First-principles data

atomic C coadsorbed with 13.9 preadsorbed O atoms per nm² on Rh(111) (supercell area of 1.01 nm²) was studied in rev-vdW-DF2 (remark: an adsorbed atom has sunk below the surface), where its shortest bond from adsorbate C to surface Rh equals 1.96 Å.